| Formula | Symmetry | Functional | Formation energy [eV/atom] |
|---|---|---|---|
| YCuGa4 | Cmcm | r2SCAN meta-GGA | -0.41 |
| Cu3Pt4W | I4/mmm, No. 139 | r2SCAN meta-GGA | -0.20 |
| Zn10Ni2Y | Fmmm, No. 69 | r2SCAN meta-GGA | -0.26 |
| C14H12N2O3S | P-1, No. 2 | r²SCAN+rVV10 | -0.17 |
| Al3NiFe2 | Pmmm, No. 47 | r2SCAN meta-GGA | -0.36 |
| TaNbAu | P21/m | r2SCAN meta-GGA | -0.13 |
| Mo4W8V | R-3m, No. 166 | r2SCAN meta-GGA | -0.03 |
| FeCuI2Cl2 | P1, No. 1 | r²SCAN+U+rVV10 | -0.56 |
| Rb2NaHoCl6 | I4/m | r²SCAN+rVV10 | -2.49 |
| C7H10Cl3NO4 | P31, No. 144 | r²SCAN+rVV10 | -0.50 |
| BaAg3Al2 | Cmcm | r2SCAN meta-GGA | -0.29 |
| Cr2In3Cl7 | C2/m, No. 12 | r²SCAN+U+rVV10 | -1.13 |
| Sn3Pd4Sc2 | P-3m1, No. 164 | r2SCAN meta-GGA | -0.69 |
| Ba2CuAlF9 | P21 | r2SCAN meta-GGA | -3.58 |
| HgRb2F6 | Fm-3m, No. 225 | r2SCAN meta-GGA | -1.99 |
| ScMnBi2O6 | C2/c, No. 15 | r²SCAN+U | -2.15 |
| C7H12Li2O11S | P-1, No. 2 | r²SCAN+rVV10 | -0.99 |
| CoBeSi2O6 | Ibam, No. 72 | r²SCAN+U | -2.73 |
| InBa3 | P63/mmc, No. 194 | r2SCAN meta-GGA | -0.30 |
| ordered SnTe0.75Se0.25 | P2/c, No. 13 | r²SCAN+rVV10 | -0.31 |
| MoPuPaO6 | P-31c, No. 163 | r²SCAN+U | -3.17 |
| Cu7Rh | Fm-3m, No. 225 | r2SCAN meta-GGA | 0.00 |
| Heusler CrFe2Si | - | r2SCAN meta-GGA | -0.07 |
| Tl3AgPu2O9 | P-3m1 | r²SCAN+U | -1.62 |